Simulation summary

r2SCAN+rVV10 run on (H6IO6)(HSO4) (space group P-1, triclinic) finished: pressure derivative of the band gap = -25.6 meV/GPa, calculated slope of E_g versus the natural logarithm of volume = 0.38 eV, calculated volume deformation potential of the minimum direct band gap = 0.38 eV, incompressibility K = 14.7 GPa
r2SCAN run on Li2PaCoH8 (space group P2/m) finished: Li-site V_zz = 0.06 ×10²¹ V/m², asymmetry parameter of the electric field gradient at Li = 0.40, magnitude of the Li quadrupole coupling constant = 0.061 MHz, highest zero-field quadrupole resonance frequency of the Li nuclei = 0.031 MHz, Co-site V_zz = 4.88 ×10²¹ V/m², asymmetry parameter of the electric field gradient at Co = 0.02
r2SCAN run on Y2Ni4GaGe3 (space group P-4m2, tetragonal) finished: calculated energy band gap = 0.0 eV
r2SCAN run on Ca3Au3Al8 (space group C2/m, monoclinic) finished: number of 5d electrons per gold atom in filled states = 9.6, Au 5d-band center vs. E_F (occupied states) = -5.66 eV, number of 3p electrons per aluminum atom in filled states = 2.5, Al 3p-band center vs. E_F (occupied states) = -3.27 eV